At the r2SCAN+U level, AlRhNpO6 (P42nm) shows a formation energy of -2.48 eV per atom.

According to r2SCAN+rVV10 shifted to the HSE06 gap, Br9Cs3PbSr2 (P-3m1, #164) has an onset of direct absorption at 1 per μm of 5.01 eV, a theoretical onset above band gap of 0.17 eV, an onset of direct absorption at 10 per μm of 5.15 eV, a direct absorption at 589 nm of 0.00 per μm and an efficiency of an ideal solar cell 0.5 μm thick by direct absorption of 0.0 %.

At the r2SCAN+rVV10 level, Br2CaO2Pb2 (C2/m, #12) shows an elastic constant (C46) of -2.0 GPa.

At the DFT-r2SCAN level, CuPt3Si4Zr2 (P-4m2, #115) shows a nearest neighbours (Pt–Si) of 2.37 Å, a nearest neighbours (Cu–Si) of 2.42 Å and a nearest neighbours (Zr–Si) of 2.88 Å.